formula & symmetry & system & functional & remark & result \\
\hline
sinoite (Si2N2O) & - & antimony-on-silicon substitution (Sb_Si), 1-in-12 replacement & WC & - & net μ_spin per cell 1 μB; largest on-site spin moment 0.311 μB \\
PbFCl-type ZrOS & - & selenium-on-sulfur substitution (Se_S), 1-in-8 replacement & HSE06@PBE & - & calculated largest Eg near the Fermi energy 1.849 eV; calculated ε(lowest unoccupied) − ε(highest occupied) 1.849 eV \\
MoSeTe & Pnma, No. 62 & 2D slab, number of layers: 2 & hybrid DFT (HSE06) & - & conduction band minimum below the vacuum level 3.74 eV \\
strontium barium lead fluoride (SrBaPbF6) & P3m1, No. 156 & - & SevenNet-0 (machine-learned potential) & - & volume 18.5 Å^3/atom \\
intermetallic NbWMo(010) slab & Fmm2, No. 42 & 4.6 Å thick & DFT (PBEsol) & - & electron work function 4.58 eV \\
YAg4In & F-43m & neutral In-on-Ag antisite, 24-atom cell, from the pure elements & MACE-MPA-0 (machine-learned potential) & - & defect formation energy 0.26 eV \\
GaAlNAs & R3m, No. 160 & mercury-on-aluminum substitution (Hg_Al), 1-in-7 replacement & DFT (PBE) & doubtful: it includes the strain energy of another functional's geometry & energy of substitution 0.87 eV \\
C54 TiSi2 & Fddd & (001) surface, 4.3 Å film & DFT (PBE) & doubtful: it includes the strain energy of another functional's geometry & E_surf 1.82 J/m² \\